First-principles data

Formula, Symmetry, Method, Average distance from Cd to its 6 nearest neighbors [Å]
C4Ca3CdO12, P-1, DFT (r2SCAN), 2.322